Computed values

compound; case; theory; remark; result
aqueous SiF2-O in the ring SiF2O(SiH2O)3; before any attack on the bond shown by the dash; B3LYP-D4/C-PCM; -; length of the Si–O bond to the leaving group 1.593 angstrom
Int2 (Si(OSiH3)(OH)2-OSiH3 + NH3, Si–O cleavage, SiO2 cluster model, aq.); "3 further explicit waters, etchant at 1 mol/L, associative path; at this point: adduct"; B3LYP-D4/C-PCM; -; "length of the Si–O bond to the leaving group 1.727 angstrom; new Si–N bond length 1.967 angstrom; entering group–reaction centre–leaving group bond angle 90 degrees"
gas-phase reaction Si(CH3)3(NHSi(CH3)3) + SiH3OH → Si(CH3)3(OSiH3) + Si(CH3)3(NH2); "second reactant: a molecular model of a lone silanol, in its smallest model; surface modeled: silica"; ωB97X-D3(BJ); -; "newly formed Si–O bond distance in product 1 1.66 angstrom; Mayer's bond order for the new silicon-oxygen bond in the first-listed product 1.06; Si Hirshfeld charge (reaction site, first product) 0.46 e; H–N internuclear separation for the new bond in the second-listed product 1.01 angstrom; MBO(H–N) for the new bond in the second product 0.95"
the third transition state in the aqueous cleavage of the Si-O bond of SiF3-OSi(OH)3 (a cluster model of SiO2) by F⁻ with NH4⁺; "3 further explicit waters, etchant at 1 mol/L, its parts already together, associative path; at this point: 2 H transfers"; B3LYP-D4/C-PCM; -; "length of the Si–O bond to the leaving group 1.802 angstrom; imaginary-mode frequency νi (magnitude) 512 1/cm"
the third transition state in the aqueous cleavage of the Si-O bond of Si(OH)3-OGa(OH)2(H2O) (a cluster model of a silicate of Ga) by HF2⁻; "3 further explicit waters, etchant at 1 mol/L, associative path; at this point: Si-O breaks"; B3LYP-D4/C-PCM; -; "length of the Si–O bond to the leaving group 2.213 angstrom; imaginary-mode frequency νi (magnitude) 143 1/cm"
second transition state in the aqueous cleavage of the Si-O bond of Si(OH)2(O⁻)-OSiH3 (a cluster model of SiO2 in an alkali) by OH⁻; "3 further explicit waters, etchant at 1 mol/L, associative path; at this point: Si-O breaks"; B3LYP-D4/C-PCM; continuum solvation is poor at so high a charge; "length of the Si–O bond to the leaving group 2.156 angstrom; imaginary-mode frequency νi (magnitude) 190 1/cm"
TS2 for cleavage of the Si–O bond of the SiO2 model cluster Si(OSiH3)(OH)2-OSiH3 by HF in water; "1 further explicit water, etchant at 1 mol/L, associative path; at this point: 2 H transfers"; B3LYP-D4/C-PCM; -; "length of the Si–O bond to the leaving group 1.755 angstrom; imaginary-mode frequency νi (magnitude) 212 1/cm"
intermediate in the aqueous cleavage of the Si-O bond of Si(CH(CH3)2)(OH)2-OSiH3 (a cluster model of a low-k film or a silane's monolayer) by water (helped by H3PO4); "3 further explicit waters, etchant at 1 mol/L, associative path; at this point: adduct"; B3LYP-D4/C-PCM; -; length of the Si–O bond to the leaving group 1.886 angstrom
the first intermediate in the aqueous cleavage of the Si-O bond of Si(OH)2(O⁻)-OSiH3 (a cluster model of SiO2 in an alkali) by water (helped by H3PO4); "3 further explicit waters, etchant at 1 mol/L, associative path; at this point: adduct"; B3LYP-D4/C-PCM; -; length of the Si–O bond to the leaving group 1.714 angstrom
first transition state in the aqueous cleavage of the Si-O bond of SiH(SiH3)2-OH (a cluster model of silicon) by HF with H3O⁺; "3 further explicit waters, etchant at 1 mol/L, its parts already together, associative path; at this point: Si-F forms and 3 H transfers"; B3LYP-D4/C-PCM; -; "length of the Si–O bond to the leaving group 1.793 angstrom; imaginary-mode frequency νi (magnitude) 417 1/cm; d(Si–F) of the forming bond 2.237 angstrom; angle of the bond being formed to the leaving-group bond 175 degrees"
second transition state in the aqueous cleavage of the Si-O bond of Si(CH3)(OH)2-OSiH3 (a cluster model of a low-k organosilicate) by H2PO4⁻; "3 further explicit waters, etchant at 1 mol/L, associative path; at this point: Si-O breaks and H transfer"; B3LYP-D4/C-PCM; -; "length of the Si–O bond to the leaving group 1.988 angstrom; imaginary-mode frequency νi (magnitude) 704 1/cm"
TS2 for cleavage of the Si–O bond of the SiO2 model cluster Si(OH)3-OSiH3 by HF in water; "2 further explicit waters, etchant at 1 mol/L, associative path; at this point: H transfer"; B3LYP-D4/C-PCM; -; "length of the Si–O bond to the leaving group 1.816 angstrom; imaginary-mode frequency νi (magnitude) 417 1/cm"